Calculated properties

Task: estimate the G₀W₀@r²SCAN (with r²SCAN's spin-orbit coupling added) result for monoclinic AgZn₃Pd(PO₄)₃ in No. 15.
Answer: computed lowest direct energy gap at the G0W0 level including spin–orbit interaction 3.49 eV and computed offset of the smallest direct gap above the band gap in G0W0 with SOC 0.01 eV